DFT results

With r²SCAN+D3(BJ)-ATM, we obtain for neutral Va_F in F6LiRbSn (P312) (simulation box of 27 atoms) a net spin moment of the cell of 1 μB and a largest spin moment on one atom of 0.149 μB.
Calculations on Zn_Co in CsCl-type cobalt monosilicide (1 of 16 replaced) with r²SCAN+rVV10 yield a density of states within about 0.4 eV of the Fermi level of 0.538 states/eV per atom, a spin polarisation near the Fermi level of -58.88 %, a net spin moment of the cell of 12.16 μB and a largest spin moment on one atom of 0.925 μB.
Calculations on FeGeMn (Pmmn) with DFT (r2SCAN) yield a formation energy of -0.16 eV/atom.
With r²SCAN+SOC, we obtain for the (11-20) surface of GaLaPd2 (P6_3/mmc) (slab thickness = 11.0 Å) (remark: doubtful: it includes the strain energy of another functional's geometry) a surface energy of 1.15 J/m2.
Calculations on CF2N2Sr2 (P-3m1) with r²SCAN+SOC yield a volume of 16.8 Å³/atom.
Calculations on Sc_Zr (site 1 of 3) in Co3HfZr2 (P-3m1) (1 of 12 replaced) with r²SCAN+rVV10 yield a density of states within about 0.4 eV of the Fermi level of 0.502 states/eV per atom, a spin polarisation near the Fermi level of 58.38 %, a net spin moment of the cell of 16.6 μB and a largest spin moment on one atom of 1.463 μB.
Calculations on the (110) surface of PdRhY2 (Fm-3m) (slab thickness = 7.3 Å) with DFT-PBEsol yield a work function of 3.57 eV.
With DFT-PBEsol, we obtain for the (10-10) surface of CsMo2O8V (P-3m1) (slab thickness = 9.8 Å) an ionization energy of 4.45 eV.